rhombohedral YGaN2 (yttrium gallium nitride) in R-3m
functional: rev-vdW-DF2
remark: without LO-TO splitting
top zone-centre optical mode: 573 cm-1